Calculated properties

Within WC, Li7HfO6 [R3, no. 146] is found to have a density of states within about 0.4 eV of the Fermi level of 0.393 states/eV per atom.

Within DFT (PBE), CrFe2Al [Fm-3m, no. 225] (remark: doubtful) is found to have a density of states within about 0.4 eV of the Fermi level of 0.938 states/eV per atom.

Within rev-vdW-DF2, Sn4PtTe10 [P-3m1, no. 164] (at a pressure of 8 GPa) is found to have a density of states within about 0.4 eV of the Fermi level of 0.484 states/eV per atom.

Co4NiSi10 [Immm, no. 71] (+1.6% (001) biaxial strain, out-of-plane dimension fixed) was studied in DFT (PBEsol), where its density of states within about 0.4 eV of the Fermi level equals 0.311 states/eV per atom, its energy relative to the unstrained cell equals 8.045 meV/atom and its mean in-plane stress, positive in tension equals 6.343 GPa.

As2GaN3 [Pm, no. 6] was studied in DFT (PBE), where its density of states within about 0.4 eV of the Fermi level equals 0.122 states/eV per atom.

Within DFT-LDA, Pd2Au2In3Sn [Amm2, no. 38] is found to have a density of states within about 0.4 eV of the Fermi level of 0.340 states/eV per atom.

Ti4CoNi3Si4 [Pm, no. 6] was studied in DFT (PBEsol), where its density of states within about 0.4 eV of the Fermi level equals 0.638 states/eV per atom.

Al3V3As8 [P-6, no. 174] was studied in DFT (PBEsol), where its density of states within about 0.4 eV of the Fermi level equals 0.464 states/eV per atom.

Within r2SCAN meta-GGA, Mn3IrC [P-4m2, no. 115] is found to have a density of states within about 0.4 eV of the Fermi level of 0.507 states/eV per atom and a largest spin moment on one atom of 3.054 μB.

ZrWNi [Imma, no. 74] (AFM, alternating (010) planes) was studied in r2SCAN meta-GGA, where its density of states within about 0.4 eV of the Fermi level equals 1.142 states/eV per atom, its largest spin moment on one atom equals 0.000 μB and its energy relative to the ferromagnetic start equals 33.40 meV per Ni atom.

Ta3Mo2CrN6 [C2/m, no. 12] (-2.25% (001) biaxial strain, out-of-plane dimension fixed) was studied in r2SCAN meta-GGA, where its density of states within about 0.4 eV of the Fermi level equals 0.331 states/eV per atom.

Mn2AuIn [P4/mmm] was studied in DFT-LDA, where its density of states within about 0.4 eV of the Fermi level equals 0.655 states/eV per atom and its largest spin moment on one atom equals 3.547 μB.

Hf5C5O2 [C2/m, no. 12] was studied in r2SCAN meta-GGA, where its density of states within about 0.4 eV of the Fermi level equals 0.131 states/eV per atom.

Within DFT (PBEsol), Hf2VN3 [Immm] (no spin) is found to have a density of states within about 0.4 eV of the Fermi level of 0.521 states/eV per atom and an energy relative to the ferromagnetic start of 26.54 meV per V atom.

Within DFT (PBEsol), HfNbV2O8 [P2, no. 3] (treated as non-magnetic) (remark: doubtful) is found to have a density of states within about 0.4 eV of the Fermi level of 0.779 states/eV per atom.

Fe3O5 [Amm2, no. 38] (+3% [010]/[100] shear strain) was studied in DFT (PBE) (remark: doubtful), where its density of states within about 0.4 eV of the Fermi level equals 0.727 states/eV per atom.

CrVO4 [P-421m] (-1.2% biaxial strain in the (100) plane) was studied in DFT (PBE), where its density of states within about 0.4 eV of the Fermi level equals 0.376 states/eV per atom, its spin polarisation near the Fermi level equals 73.48 %, its largest spin moment on one atom equals 2.301 μB, its energy relative to the unstrained cell equals 2.399 meV/atom and its mean in-plane stress, positive in tension equals -3.214 GPa. Measurements on unstrained CrVO4 (CrVO4 type, Cmcm) find an ordered moment of 2.1 μB (for Cr, neutron diffraction).

Within r2SCAN meta-GGA, WReO6 [Cmmm, no. 65] is found to have a density of states within about 0.4 eV of the Fermi level of 0.210 states/eV per atom.

ordered Co2Si0.75Ge0.25 [Pm, no. 6] (ferromagnetically ordered) was studied in DFT-LDA, where its density of states within about 0.4 eV of the Fermi level equals 1.055 states/eV per atom, its spin polarisation near the Fermi level equals -10.69 % and its largest spin moment on one atom equals 0.374 μB.

Fe2InO4 [R-3m, no. 166] (ferromagnetically ordered) was studied in rSCAN, where its density of states within about 0.4 eV of the Fermi level equals 0.353 states/eV per atom, its spin polarisation near the Fermi level equals -99.29 % and its largest spin moment on one atom equals 3.905 μB.

Within DFT-LDA, ZrCo6Ge3Si3 [P-6m2] (+0.8% uniaxial strain along [1-100]) is found to have a density of states within about 0.4 eV of the Fermi level of 0.666 states/eV per atom, an energy relative to the unstrained cell of 0.723 meV/atom and a uniaxial stress, positive in tension of 2.446 GPa.

Within r²SCAN+SOC, Si7Ge3Sn4 [R3m, no. 160] (at a pressure of 4.5 GPa) is found to have a density of states within about 0.4 eV of the Fermi level of 0.103 states/eV per atom.

Within DFT (PBEsol), ordered W0.5Mo0.5N [C2/m, no. 12] is found to have a density of states within about 0.4 eV of the Fermi level of 0.441 states/eV per atom.

Co3CdN [Pm-3m, no. 221] (ferromagnetically ordered) was studied in DFT (PBE), where its density of states within about 0.4 eV of the Fermi level equals 0.951 states/eV per atom, its spin polarisation near the Fermi level equals -46.62 % and its largest spin moment on one atom equals 0.983 μB.

FeIn2 [Fmmm, no. 69] (at the lattice parameters of FeSn2) was studied in LDA (VWN), where its density of states within about 0.4 eV of the Fermi level equals 0.797 states/eV per atom and its largest spin moment on one atom equals 1.929 μB.

Within rev-vdW-DF2, δ3-molybdenum mononitride is found to have a density of states within about 0.4 eV of the Fermi level of 0.391 states/eV per atom.

ZrTi3S8 [C222] was studied in DFT-LDA, where its density of states within about 0.4 eV of the Fermi level equals 0.254 states/eV per atom.

Sr2HfRuO6 [P4/mcc, no. 124] was studied in LAK, where its density of states within about 0.4 eV of the Fermi level equals 0.438 states/eV per atom.

Within r2SCAN meta-GGA, ordered W0.5Mo0.5Te2 [P2_1/m, no. 11] (+0.8% (001) biaxial strain) is found to have a density of states within about 0.4 eV of the Fermi level of 0.294 states/eV per atom.

Nb6CP5 [P2/m, no. 10] (at a pressure of 9 GPa) was studied in DFT-LDA, where its density of states within about 0.4 eV of the Fermi level equals 0.551 states/eV per atom.

RuCoSi4 [R-3m] (at 16 GPa) was studied in DFT (PBEsol), where its density of states within about 0.4 eV of the Fermi level equals 0.355 states/eV per atom.

WMo2N3 [P6_3/mmc, no. 194] (-0.8% (0001) biaxial strain) was studied in DFT (PBEsol), where its density of states within about 0.4 eV of the Fermi level equals 0.454 states/eV per atom, its energy relative to the unstrained cell equals 3.182 meV/atom and its mean in-plane stress, positive in tension equals -6.032 GPa.